Ge1 In1 P1 Si1 (Pmm2) was studied in r2SCAN+rVV10, where its bulk modulus K equals 76 GPa.

Within vdW-DF3-opt2, Ac2 O1 Te4 (Amm2) is found to have a net magnetization of 0.00 μB per atom.

Within rev-vdW-DF2, the lead bismuth gold sulfide Pb3BiAuS5 (Cm) is found to have a heat of formation of -0.43 eV atom⁻¹.

the zinc niobium sulfide ZnNb4S8 (F-43m) was studied in r2SCAN+rVV10, where its heat of formation equals -1.22 eV atom⁻¹.

Hf4Zr6Rh9AuSn2Bi8 (P-4) (temperature: 900, bands: hse06, carriers: electrons, doping: 19) was studied in strained cells' levels (r2SCAN, without spin-orbit coupling), where its conduction-band deformation potential equals 1.1 eV.

Zr2CS MAX phase (P6_3/mmc) was studied in DFT (PBEsol), where its modulus of rigidity equals 123 GPa and its Young's modulus E equals 301 GPa.

scheelite-type SrMoO4 (I41/a) was studied in r2SCAN with the gap of HSE06, with independent particles, where its max. principal optical refractive index extrapolated to zero photon energy equals 1.97 and its Wemple–DiDomenico oscillator energy equals 9.1 eV.

Within r2SCAN, intrinsic part, bands filled at 300 K, Bi8Sb (P-3m1) is found to have a r²SCAN intrinsic SHC for a spin current polarized along its flow direction of 208 ħ/e S/cm and a spin Hall conductivity (r2SCAN) of 25 ħ/e S/cm.

Within r2SCAN+rVV10, the (210) facet of palladium selenide Pd3Se4 (Fd-3m) is found to have a surface energy σ of 0.80 J/m^2.

Within r2SCAN+rVV10, the indium aluminum bismuth antimonide InAl2BiSb2 (P-4m2) is found to have a modulus of rigidity of 27 GPa and a Young's modulus E of 68 GPa.

Within r2SCAN meta-GGA, the (10-12) facet of molybdenum boride MoB4 (P6_3/mmc) is found to have a surface energy σ of 3.26 J/m^2.

Within phonons at Γ and the response to a field (r2SCAN+U), PbCu2O2 (C2/c) (temperature: 900, bands: hse06, carriers: electrons, doping: 19) is found to have a static permittivity entered in the AMSET transport calculation of 13.9 and an effective PO phonon energy ħω_PO of 28 meV.